ZrCuSiAs-type LaZnAsO, hole transport | r²SCAN + SOC (remark: The undoped crystal's own electrons and holes change the coefficient by 10 μV/K or more up to 10¹⁸ per cm³ at 900 K, and the second set's often at heavier doping and lower temperature too. Those values hang on the gap, and on giving electrons and holes the same relaxation time. r2SCAN usually makes a gap too narrow. HSE06 gives these bands a gap of 1.21 eV) | Seebeck coefficient at 300 K (doping 1e+18 per cm³): 453 μV/K | Seebeck coefficient at 300 K (doping 1e+19 per cm³): 267 μV/K | Seebeck coefficient at 300 K (doping 1e+20 per cm³): 132 μV/K | Seebeck coefficient at 300 K (doping 1e+21 per cm³): 44 μV/K
Rb2PtC2 (#164), hole transport | HSE06 + SOC | Seebeck coefficient at 600 K (doping 1e+18 per cm³): 724 μV/K | Seebeck coefficient at 600 K (doping 1e+19 per cm³): 525 μV/K | Seebeck coefficient at 600 K (doping 1e+20 per cm³): 326 μV/K | Seebeck coefficient at 600 K (doping 1e+21 per cm³): 116 μV/K
CsP7 (#57) | r²SCAN+rVV10 | highest phonon frequency: 488 cm-1 | mean phonon frequency: 255 cm-1 | Debye temperature of the mean phonon frequency: 488 K | widest phonon gap: 29 cm-1 | zero point energy: 47.3 meV/atom | isochoric specific heat at 298 K: 0.487 J/(g K)
BiPd2O4 (P-1), holes | HSE06 + SOC | highest power factor over relaxation time (300 K): 34 ×10¹⁰ W/(m K² s) | highest power factor over relaxation time (600 K): 53 ×10¹⁰ W/(m K² s) | highest power factor over relaxation time (900 K): 64 ×10¹⁰ W/(m K² s)
Ge2O3 (#148), CB electrons | HSE06 + SOC | highest power factor over relaxation time (300 K): 25 ×10¹⁰ W/(m K² s) | highest power factor over relaxation time (600 K): 46 ×10¹⁰ W/(m K² s) | highest power factor over relaxation time (900 K): 61 ×10¹⁰ W/(m K² s)
CuNiRhF6 (#102) | PBEsol+U (remark: without LO-TO splitting) | top optical phonon: 550 cm-1
Pb3Zr2TiO9 (#8) | r2SCAN (remark: has imaginary modes) | most imaginary phonon frequency: -23 cm-1 | highest phonon frequency: 816 cm-1 | highest longitudinal phonon frequency at gamma: 777 cm-1
Li8CoO6 (P63cm) | r²SCAN+U and HSE06 | largest shear thickness coupling k2: 0.1 % | largest clamped film e31f: 0.12 C/m² | largest harvesting figure: 0.2 GPa